Crystal & System & Method & Remark & Result \\
\hline
amorphous HfO$_2$ with 6.7 OH per 100 Å² of surface & reaction HfCl4 → HfCl3* + Cl* at a full inhibitor layer of dichlorodimethylsilane (bound by SiMe2Cl2 + H* → SiC2H6Cl* + HCl; 3.3 per nm²), less one molecule per cell,, 1.19 nm² supercell, gas pressure 10 Pa & transition-state theory on ωB97M-V//r2SCAN+rVV10 & not checked against measurements; an unconfirmed saddle; one patch of a glass that a learned potential made; the product can fall back, so it assumes a further step that takes 1 s; with estimated vibrations & log10 of the net rate per site in s⁻¹, ignoring competing reactions (150 °C) -1.8; log10 of the net rate per site in s⁻¹, ignoring competing reactions (250 °C) -1.9; log10 of the net rate per site in s⁻¹, ignoring competing reactions (350 °C) -3.7 \\
amorphous SiO$_2$ with 4.1 OH per 100 Å² of surface & tricarbonyl(trimethylenemethane)ruthenium adsorbed on a full inhibitor layer of octylphosphonic acid (bound by OctPO3H2 + OH* → PC8H18O3* + H2O; 4.1 per nm²), surface cell area 1.45 nm² & r2SCAN+rVV10 & one patch of a glass that a learned potential made; the slab has a lower form & shortest distance from the molecule's H to an inhibitor's H 2.28 Å; height of the precursor's Ru above the undisturbed layer's top heavy atom 0.0 Å; net Bader charge of the adsorbed molecule -0.01 e \\
pristine W(110) & reaction Ru(tmm)(CO)3 → C7H5O3Ru* + H* (by C-H scission; Ru(tmm)(CO)3 = tricarbonyl(trimethylenemethane)ruthenium) at a full inhibitor layer of aniline (bound by aniline → C6H6N* + ½ H2; 2.7 per nm²), less one molecule per cell,, 1.48 nm² supercell, gas pressure 10 Pa & transition-state theory on rev-vdW-DF2//r2SCAN+rVV10 & not checked against measurements; with estimated vibrations & Arrhenius activation energy of the reaction from the adsorbed state (250 °C) 0.47 eV; log10 of the rate constant of the reaction from the adsorbed state in s⁻¹ (250 °C) 8.6; log10 of the reverse rate constant in s⁻¹ (250 °C) 5.7; log10 of the reaction probability per collision (250 °C) 0.0 \\
bare TiN(100) surface & reaction C6H5S* + H2 → PhSH + H* at a full inhibitor layer of benzenethiol (bound by PhSH → C6H5S* + ½ H2; 2.8 per nm²), surface cell area 1.78 nm² & r2SCAN+rVV10 & this method missed its lab check on layers' densities and losses & activation barrier (from the adsorbed state) 1.01 eV; transition-state energy (relative to the separated reactants) 0.82 eV; reaction energy (from the separated reactants to the adsorbed products) 0.70 eV \\
Ru(0001) with a (2×2) overlayer of 0.25 ML O in hcp hollow sites & reaction [C6H6N]* + MoO2Cl2 → Cl* + [C6H6N]MoO2Cl* at a full inhibitor layer of aniline (bound by aniline → C6H6N* + ½ H2; 4.0 per nm²), surface cell area 1.76 nm² & optB88-vdW//r2SCAN+rVV10 & not checked against measurements & reaction energy (from the separated reactants to the adsorbed products) 0.53 eV \\